DFT results

m-HfO2, pair made of a F interstitial defect and a H interstitial defect (F_{i}–H_{i}), net spin 1 μB at charge +1 and 0 μB at charge 0 | DD-r2SCAN (remark: such values missed their lab check) | effective phonon energy (charge +1, along the +1/0 configuration coordinate): 28 meV | relaxation energy (charge 0, from the geometry of charge +1): 1.73 eV | Huang Rhys factor (charge 0, from the geometry of charge +1): 50 | effective phonon energy (charge 0, along the +1/0 configuration coordinate): 31 meV | emission width at 0 K (electron capture at charge +1): 0.61 eV